Calculated properties

Sn4STe3 (R3m) | r2SCAN meta-GGA | C44 16.85 GPa | polycrystalline Poisson's ratio ν (Hill average) 0.235 | polycrystalline longitudinal sound velocity 2.425 km/s | aggregate shear-wave velocity VS 1.427 km/s | θD from the mean sound velocity 148.3 K
Mg2Pd2TeSeO12 (C2) | HSE03 | calculated bandgap energy 3.2 eV
Rh3Mn2Ge (P-3m1), under 6 GPa | r2SCAN meta-GGA | C13 138.7 GPa | C33 394.6 GPa | C44 98.26 GPa | highest spin magnetic moment among all atomic sites 3.893 μ_B | polycrystalline Poisson's ratio ν (Hill average) 0.295 | polycrystalline longitudinal sound velocity 6.031 km/s
CuPdPSeS (Cmc21) | r2SCAN meta-GGA | ρ 5.843 g cm⁻³ | average nearest-neighbor distance 2.255 Å | length of lattice vector a 3.767 Å | unit-cell parameter b 16.11 Å | unit-cell parameter c 5.843 Å | average P-site bond length (4 nearest neighbors) 2.339 Å